RuYCa2O6 (P2_1)
functional: hybrid DFT (HSE06)
HSE06 band gap: 2.76 eV

CoCs2O3 (C2/m)
functional: hybrid DFT (HSE06)
HSE06 band gap: 2.96 eV

Ga4Mn3Si3N10 (C2)
functional: hybrid DFT (HSE06)
HSE06 band gap: 2.77 eV

Co8O16As3 (P-1)
functional: hybrid DFT (HSE06)
HSE06 band gap: 1.78 eV